Computed values

With r2SCAN meta-GGA, we obtain for LaReSi [P4/nmm] a net moment of 0.00 μB per atom. Calculations on O3 W1 [No. 9] with r2SCAN meta-GGA yield a net moment of 0.00 μB per atom. With r2SCAN meta-GGA, we obtain for Ni1 Sc1 Si2 [No. 63] a net moment of 0.00 μB per atom. Calculations on LiScMg2Si2 [P-4m2] with r2SCAN+rVV10 yield a net moment of 0.00 μB per atom. With r2SCAN meta-GGA, we obtain for WBeB [I41md] a net moment of 0.00 μB per atom. With r2SCAN+rVV10, we obtain for Cs1 Cu1 Mg2 Te3 [No. 40] a net moment of 0.00 μB per atom. Calculations on As2 Be1 Cs4 [No. 166] with r2SCAN meta-GGA yield a net moment of 0.00 μB per atom. Calculations on LuMgCd [P-6m2] with r2SCAN+rVV10 yield a net moment of 0.00 μB per atom. With r2SCAN+D4, we obtain for As1 Cl1 Hg2 [No. 10] a net moment of 0.00 μB per atom. Calculations on K1 Pt2 S3 [No. 166] with r2SCAN+rVV10 yield a net moment of 0.00 μB per atom. Calculations on O4 Zn2 Zr1 [No. 166] with r2SCAN+rVV10 yield a net moment of 0.00 μB per atom. Calculations on I1 In1 O1 [No. 63] with vdW-DF3-opt2 yield a net moment of 0.00 μB per atom.